non-crystalline InGaZnO$_4$, O atom (bonded to 2 In and 1 Ga; 2.98 Å from the defect) at an O vacancy holding one H (charge -1; as H on metal; the missing O was bonded to 2 In and 1 Ga; nearest metals Ga at 2.1 Å, Ga at 2.3 Å, In at 2.6 Å, In at 2.8 Å and In at 3.5 Å) | LAK on r2SCAN geometries (remark: such values missed their lab check; a learned potential made the glass; it may ionize in a larger cell; metals trap two of the electrons, and in HSE06 such forms are almost never as stable as charge +1) | ¹⁷O NMR quadrupolar coupling parameter C_Q 4.68 MHz
aqueous species Ru(C$_3$H$_4$N$_2$)(OH)(H$_2$O)$_4$⁺, octahedral, singlet, ligand bound by 1 ring N, protonated at ring N; ligand, in any protonation state: pyrazole | ωB97M-V/SMD//B3LYP-D4 with no outer waters | partial charge on Ru from IAO population analysis 0.87 e | intrinsic atomic orbital charge on the pyrazole ligand 0.17 e | mean IAO charge of the aqua ligands 0.15 e | hydroxo ligand charge q(OH) from IAO population analysis -0.65 e | max q$_{IAO}$(H) 0.432 e